Calculated properties

HSE predicts that the (10-10) facet of La<sub>3</sub>RuIn intermetallic in P6<sub>3</sub>/mmc (film thickness 6.5 Å) (remark: doubtful: it includes the strain energy of another functional's geometry) has a γ<sub>surf</sub> of 0.6 J/m2.